Simulation summary

| Compound | Space group | Case | Functional | Remark | Result |
|---|---|---|---|---|---|
| β-Si3N4(0001) with 6.0 OH and 6.0 NH per nm² | - | reaction O-H* + MoO2Cl2 → O-MoO2Cl* + HCl at a full inhibitor layer of bis(dimethylamino)dimethylsilane (bound by SiMe2(NMe2)2 + H* → SiC4H12N* + C2H7N; 2.0 per nm²), 1.50 nm² cell, gas at 10 Pa | transition-state theory on r²SCAN+rVV10 | not checked against measurements; an unconfirmed saddle; the slab has a lower form; with estimated vibrations | common logarithm of the net per-site reaction rate in s⁻¹ at 250 °C, competition from other reactions ignored -10.8; common logarithm of the net per-site reaction rate in s⁻¹ at 400 °C, competition from other reactions ignored -8.7; common logarithm of the net per-site reaction rate in s⁻¹ at 550 °C, competition from other reactions ignored -7.4 |
| gaseous Mg(O2CH) | - | name: (formato)magnesium | B2GP-PLYP-D3(BJ)//ωB97X-D3(BJ) | not checked against measurements | vertical IP 7.14 eV; adiabatic ionization energy (AIE) 7.01 eV; vertical first electron affinity 0.78 eV; adiabatic EA 0.95 eV; E(neutral) − E(anion) at the anion's equilibrium geometry 1.13 eV |
| H2 on Rh(111) in the presence of preadsorbed Cp (1.3 × 10¹⁴ cm⁻²) | - | lateral cell area: 1.57 nm² | optB88-vdW//rev-vdW-DF2 | the same calculation in rev-vdW-DF2 missed its lab check on clean surfaces; it may split as it lands; the clean surface's cell may differ in width | change in adsorbate binding energy from the clean surface (positive = weakened, negative = strengthened) 0.06 eV |
| the aqueous cleavage of the Si-N bond of Si(CH3)3-NHSiH3 (a cluster model of SiCN) by water | - | 3 further explicit waters, in pure water, direct path with no adduct | LC-ωPBE-D3(BJ)/SMD//B3LYP-D4 | this method missed its lab check; the change with temperature is unreliable; ωB97M-V's Si-N barriers are far below those from measured etch rates | log10 of the reaction rate per bond in 1/s from the Eyring equation for pure water at 80 °C -6.4; log10 of the reaction rate per bond in 1/s from the Eyring equation for pure water at 160 °C -4.4 |
| amorphous SiO2 with 4.1 OH per nm² | - | band of the symmetric Si-Cl stretch of Cl bonded to Si (mixed with the skeletal bend at Si bonded to C, two Cl and O; one mode per cell) at the reacting site after the step O-H* + Si(nPr)Cl3 → O-Si(nPr)Cl2* + HCl, 1.5 nm² cell | DFT (PBEsol) | one small patch, and a learned potential made the glass; the product may have lower forms | d_avg of the bonds involved in the stretching mode 2.060 Å |
| underdense amorphous InGaZnO4 of density 5.24 g/cm³ | - | metal with a share of the trapped electrons at interstitial H (charge -1; with two electrons trapped on metals) | DFT (r2SCAN) | such values missed their lab check; a learned potential made the glass; most sites include a lasting rearrangement of the glass; most sites are probably less stable than at charge +1 | ⁷¹Ga nuclear quadrupole coupling constant C_Q (mean absolute value, 10 sites with Ga in that position) 22.0 MHz; smallest magnitude of the ⁷¹Ga quadrupole coupling constant C_Q over 10 sites where the metal is Ga 12.1 MHz; ⁷¹Ga QCC magnitude (C_Q), max. of 10 sites where the metal is Ga 35.0 MHz; 1σ dispersion of the absolute quadrupole coupling constant C_Q of gallium-71 over 10 sites occupied by gallium 8.5 MHz |
| the aqueous cleavage of the Si-Si bond of SiH(GeH3)(SiH3)-SiH3 (a cluster model of SiGe) by F⁻ | - | 3 further explicit waters, etchant at 1 mol/L, an alternative to the lowest path found, associative path | ωB97M-V/C-PCM//B3LYP-D4 | this method missed its lab check | ΔG‡ at 25 °C (maximum rise in G from the reactants or any prior minimum) 127.5 kJ/mol |
| Me-amd overlayer on the Co(0001) surface | - | 0.85 nm² cell, Me-amd: N,N'-dimethylacetamidinate | optB88-vdW//rev-vdW-DF2 | not checked against measurements | Ē_f per adsorbate (θ = 1.2 nm⁻², zero of energy: CH4(g), NH3(g), H2(g)) 3.04 eV; Ē_f per adsorbate (θ = 2.4 nm⁻², zero of energy: CH4(g), NH3(g), H2(g)) 3.08 eV; Ē_f per adsorbate (θ = 3.5 nm⁻², zero of energy: CH4(g), NH3(g), H2(g)) 3.32 eV |
| 4H-silicon carbide | P63mc | potassium on the carbon site (KC), substitutional site 2b, coordination number 4 with Si ligands, mean bond length at the site 1.88 Å | DD-RSH-CAM | - | (2-/-) charge transition level above the VBM 2.93 eV; (2-/-) charge transition level below the CBM 0.41 eV |
| the gas-phase reaction In(iPr-fmd)3 → In(iPr-fmd)2 + iPr-fmd | - | iPr-fmd: N,N'-diisopropylformamidinato | a collision-limit estimate on ωB97M(2)//PBE0-D3(BJ) | not checked against measurements | log10 of the upper limit to the high-pressure-limit rate constant (s⁻¹) at 200 °C -16.1; log10 of the upper limit to the high-pressure-limit rate constant (s⁻¹) at 300 °C -9.3; log10 of the upper limit to the high-pressure-limit rate constant (s⁻¹) at 400 °C -4.4 |
| the aqueous oxidation of the Si-H bond of Si(SiH3)2(OH)-H (a cluster model of silicon) by HO2⁻ | - | 3 further explicit waters, etchant at 1 mol/L, multistep oxidation | LC-ωPBE-D3(BJ)/SMD//B3LYP-D4 | this method missed its lab check | ΔG‡ at 25 °C (maximum rise in G from the reactants or any prior minimum) 84.9 kJ/mol; log10 of the Eyring rate constant per bond (s⁻¹) at 25 °C and 1 M etchant -2.1 |
| thermal ALD of Ru on Ru(0001) from Ru(CH2CHCH2)2(cod), then O2, then NH3 | - | doses: 10 Pa for 2 s then 100 Pa for 10 s then 100 Pa for 10 s, with 5 s purges, cod: 1,5-cyclooctadiene | a mean-field microkinetic model on optB88-vdW//rev-vdW-DF2 (worse than guessing on published processes) | this model missed its lab check; the model has no sink for the precursor's carbon, so any that stays limits growth; no growth of Ru, with solid RuO2 favoured; that may be false, as this functional puts deposition too far uphill | net per-cycle Ru growth at 100 °C 0.00 atoms/nm²; net per-cycle Ru growth at 200 °C 0.00 atoms/nm²; net per-cycle Ru growth at 300 °C 0.00 atoms/nm² |
| [MoO3(C6H4NO2)(H2O)]⁻(aq) | - | distorted octahedral, singlet, ligand bound by 1 carboxyl O and 1 ring N; ligand, in any protonation state: picolinate | ωB97M-V/SMD//B3LYP-D4 with no outer waters | - | Wiberg bond index between Mo and the carboxyl O of the ligand 0.32; ligand ring N–Mo Wiberg bond order 0.24; minimum Wiberg index of the Mo=O bonds 1.49; greatest Wiberg BO of any Mo–oxo bond 1.55; Wiberg bond index (WBI) of the Mo–water bond 0.14 |
| elementary step CH2C(O)CHCCH* + * → CH2CCHCCH* + O* on Mo(110) | - | - | r²SCAN+rVV10//rev-vdW-DF2 | not checked against measurements | ΔE of reaction with adsorbates at infinite separation -1.43 eV |
| the gas-phase dissociative ionization e⁻ + TiCpBr → TiBr + Cp⁺ + 2 e⁻ | - | - | B2GP-PLYP-D3(BJ)//ωB97X-D3(BJ) | not checked against measurements | reaction threshold energy from thermochemistry at 0 K 12.92 eV |
| wurtzite-type GaN with scandium substituted on 16.7% of the cation sites | - | (0001) film, equibiaxial strain -3%, one SQS realization, cell contents Ga40Sc8N48 | r²SCAN+rVV10 | - | mass per unit volume 5.839 g/cm3; effective polar optical phonon frequency in the plane normal to c 580 cm^-1; effective polar phonon frequency along c 547 cm^-1 |
| unsupported 8-cation-layer Hf0.5Zr0.5O2 (110) slab cleaved from the monoclinic P21/c phase | - | Hf and Zr ordered in alternating planes, 3 × (O → NH) per face per 38 Å² surface cell | LDA on r²SCAN+rVV10 geometries | not checked against measurements; sensitive to the arrangement of H | magnitude of the vacuum potential step across the slab 0.00 eV |
| gas-phase dissociation iBu → C3H6 + CH3 | - | parent molecule: isobutyl radical | r²SCAN-D4//ωB97X-D3(BJ) | not checked against measurements | BDE(0 K) 0.95 eV |
| bare monoclinic HfO2(001) substrate | - | ordered monolayer of the sulfonic acid C12H26O3S (R-SO3H → RSO3* + H*, R = dodecyl, H* on a surface anion), 2.53 molecules/nm², 2 per cell | rev-vdW-DF2 | includes a rearrangement of the surface | n(gauche) for the tail bonds 0 per cell; mean number of surface anchoring bonds 2 per molecule; avg. bond length, adsorbate O to substrate Hf 2.19 Å |
| TiO2 (rutile) | - | P1 structure, (101) film constrained to the WO2 lattice, directions refer to the ideal rutile cell, single-domain response at fixed strain and 0 K | DFT (PBEsol) | the same calculation in r2SCAN+rVV10 missed its lab check; r2SCAN+rVV10 missed a lab check of how strain shifts anatase's soft mode; undoped rutile TiO2 comes out much too soft | P_ind normal to the film (E = 1 MV/cm, softer sense) 9.13 μC/cm²; energy-storage density W at 1 MV/cm normal to the film in the softer sense 4.59 J/cm³ |
| (111)-oriented TiN with O on every N site of the next growth layer and H attached to one of every three such O atoms | - | C atom (in C4H12N, which has no bond to the surface; bonded to 2 H and 2 C; one of 2 alike) of reacted BuNH2 (turned into C4H12N (with H from the slab, with no bond to the surface)), surface coverage 1.08 nm⁻² | r²SCAN on r²SCAN+rVV10 geometries | an idealized termination; other products may be lower; the hole is probably overscreened in this small cell; a charge-transfer final state, so the main line may lie higher | Bader atomic charge q(C) in the core-hole final state, hole charge counted -1.10 e; ΔN_Bader of the adsorbate (core-hole state minus ground state, overestimates charge transfer) 0.56 |
| gaseous PdO2 | - | name: palladium dioxide | ωB97M-V//ωB97X-D3(BJ) | not checked against measurements; a ground state's spin is unsure; spin-contaminated | vertical IP 10.09 eV; adiabatic ionization energy (AIE) 10.04 eV; adiabatic EA 2.99 eV; E(neutral) − E(anion) at the anion's equilibrium geometry 3.00 eV |
| amorphous In-Ga-O with In:Ga = 1:5 | - | O atom (bonded to 1 In and 2 Ga; 3.77 Å from the defect) at an O vacancy (charge +2; the missing O was bonded to 2 In and 2 Ga; nearest metals Ga at 2.0 Å, In at 2.4 Å, In at 3.0 Å, Ga at 3.1 Å and In at 3.3 Å) | DFT (r2SCAN) | not checked against measurements; a learned potential made the glass; includes a lasting rearrangement of the glass; without the cell's charged background, about 0.2 eV higher per unit of positive charge; with the core hole its sign may differ | O 1s XPS binding energy shift (initial-state approximation) referenced to the mean of all O sites in the defect-free film 0.15 eV; ΔEB(O 1s, initial state) with respect to the same site in the defect-free cell 0.14 eV |
| non-crystalline Al3O3N | - | one Ar atom | rev-vdW-DF2 on r²SCAN+rVV10 geometries | not checked against measurements; a learned potential made the glass; in some cells one of the path's saddles is unconfirmed, so the barrier may be too low, or a lower path may be missing | overall permeation barrier along the optimal minimum-energy path (MEP) through the glass, referenced to the isolated gas species (5-cell median) 5.48 eV; activation energy for diffusion, from the most stable site to the top of the easiest path through the glass (median of 5 cells) 3.41 eV |